Computed values

| compound | symmetry | system | theory | remark | result |
|---|---|---|---|---|---|
| MgSb2F8 | C2/m | - | SCAN | - | theoretical band gap E_g 5.27 eV |
| CsLiMgS2 | I-4m2 | (100)-oriented surface, 6.2 Å thick | HSEsol | - | theoretical band gap E_g 2.51 eV |
| Ga4B3As7 | Cm | neutral missing gallium atom (site 3 of 4), 42 atoms/cell | HSE06 | doubtful | total spin moment m_s of the cell 0.500 Bohr magnetons; maximum local spin moment 0.223 Bohr magnetons |
| Cs4Au3Ag | Pmm2 | - | r²SCAN | - | lattice parameter a 4.988 Å; b 5.119 Å; lattice constant c 12.86 Å |